- intermediate 1 for H₃O⁺-assisted hydrolytic cleavage of the Si-N bond of Si(NHSiH₃)(NH₂)₂-NH₂ (Si₃N₄ model cluster) in aqueous solution, 3 further explicit waters, etchant at 1 mol/L, associative path; at this point: adduct: B3LYP-D4/C-PCM Si–N distance to the leaving group 1.716 angstrom, new bond–leaving group bond angle 88 °
- second intermediate in the aqueous cleavage of the Si-N bond of Si(SiH3)2(NH2)-NHSiH3 (a cluster model of silicon-rich nitride) by F⁻, 3 further explicit waters, etchant at 1 mol/L, associative path; at this point: adduct: B3LYP-D4/C-PCM Si–N distance to the leaving group 2.098 angstrom, length of the new Si-F bond 1.760 angstrom, new bond–leaving group bond angle 179 °
- TS3 of aqueous Si-N bond cleavage in Si(NH₂)₃-NH₂ (a silicon nitride cluster model) by F⁻, 1 further explicit water, etchant at 1 mol/L, associative path; at this point: Si-N breaks: B3LYP-D4/C-PCM Si–N distance to the leaving group 2.626 angstrom, abs(ν_imag) 112 cm⁻¹
- first transition state for cleavage of the Si-N bond in the silicon nitride cluster model SiF₃-NHSiH₃ by aqueous HF₂⁻, 1 further explicit water, etchant at 1 mol/L, associative path; at this point: Si-F forms: B3LYP-D4/C-PCM (remark: the vibrations don't confirm a saddle) Si–N distance to the leaving group 1.663 angstrom, abs(ν_imag) 30 cm⁻¹, length of the partially formed Si-F bond 3.201 angstrom, angle between the incoming and leaving groups at the reaction center 61 °
- the second transition state in the aqueous cleavage of the Si-N bond of SiH(OH)2-NHSiH3 (a cluster model of silicon nitride) by HO2⁻ (keeping its O-O bond), 3 further explicit waters, etchant at 1 mol/L, associative path; at this point: H transfer: B3LYP-D4/C-PCM Si–N distance to the leaving group 1.898 angstrom, abs(ν_imag) 983 cm⁻¹
- second intermediate (IM2) in Si-N bond cleavage by H₃PO₄(aq) in silicon nitride modeled as the cluster SiF₃-NHSi(NH₂)₃, 3 further explicit waters, etchant at 1 mol/L, associative path; at this point: adduct: B3LYP-D4/C-PCM Si–N distance to the leaving group 1.973 angstrom, length of the new Si-O bond 1.644 angstrom, new bond–leaving group bond angle 87 °
- the second transition state in the aqueous cleavage of the Si-N bond of Si(OH)3-NHSi(OH)3 (a cluster model of silicon nitride) by HF2⁻ with NH4⁺, 3 further explicit waters, etchant at 1 mol/L, its parts already together, associative path; at this point: H transfer: B3LYP-D4/C-PCM Si–N distance to the leaving group 1.812 angstrom, abs(ν_imag) 816 cm⁻¹
- second transition state for cleavage of the Si–N bond in the SiCN cluster model SiF₃-NHSi(CH₃)₃ by OH⁻ in water, 3 further explicit waters, etchant at 1 mol/L, associative path; at this point: H transfer: B3LYP-D4/C-PCM Si–N distance to the leaving group 1.811 angstrom, abs(ν_imag) 356 cm⁻¹
- second transition state in the aqueous cleavage of the Si-N bond of Si(NH2)(OH)2-NH2 (a cluster model of silicon nitride) by two HF, 3 further explicit waters, etchant at 1 mol/L, its parts already together, associative path; at this point: 2 H transfers: B3LYP-D4/C-PCM Si–N distance to the leaving group 1.967 angstrom, abs(ν_imag) 848 cm⁻¹
- transition state of the gas-phase silylation Co(Me-amd)2 + Si2H6 → Co(Me-amd)(SiH3) + SiH3N(C(CH3)(NCH3))(CH3), quartet path; Me-amd: N,N'-dimethylacetamidinate: ωB97X-D3(BJ) r_Si–N (forming bond) 1.85 angstrom, Mayer bond order between the bond-forming Si and N atoms 0.77
- the first transition state in the aqueous cleavage of the Si-N bond of Si(NH2)2(OH)-NHSiH3 (a cluster model of silicon nitride) by HF2⁻, 4 further explicit waters, etchant at 1 mol/L, associative path; at this point: Si-F forms: B3LYP-D4/C-PCM Si–N distance to the leaving group 1.704 angstrom, abs(ν_imag) 143 cm⁻¹, length of the partially formed Si-F bond 2.375 angstrom, angle between the incoming and leaving groups at the reaction center 79 °
- the fifth transition state in the aqueous cleavage of the Si-N bond of Si(NH2)2(OH)-NH2 (a cluster model of silicon nitride) by HF with HCl, 3 further explicit waters, etchant at 1 mol/L, its parts already together, associative path; at this point: Si-N breaks: B3LYP-D4/C-PCM Si–N distance to the leaving group 2.832 angstrom, abs(ν_imag) 113 cm⁻¹
- intermediate in the aqueous cleavage of the Si-N bond of Si(CH3)(NH2)2-NHSiH3 (a cluster model of SiCN) by OH⁻ with N(CH3)4⁺, 3 further explicit waters, etchant at 1 mol/L, its parts already together, associative path; at this point: adduct: B3LYP-D4/C-PCM Si–N distance to the leaving group 1.768 angstrom, length of the new Si-O bond 1.873 angstrom, new bond–leaving group bond angle 84 °
- first intermediate along the reaction coordinate for breaking the Si-N bond of Si(NH₂)F₂-N(SiH₃)₂ (a cluster representing silicon nitride) with H₂PO₄⁻ in aqueous medium, 3 further explicit waters, etchant at 1 mol/L, associative path; at this point: adduct: B3LYP-D4/C-PCM Si–N distance to the leaving group 1.751 angstrom, length of the new Si-O bond 1.706 angstrom, new bond–leaving group bond angle 116 °
- fourth transition state in the aqueous cleavage of the Si-N bond of Si(NH2)2(OH)-NH2 (a cluster model of silicon nitride) by F⁻, 3 further explicit waters, etchant at 1 mol/L, associative path; at this point: Si-N breaks: B3LYP-D4/C-PCM Si–N distance to the leaving group 2.408 angstrom, abs(ν_imag) 163 cm⁻¹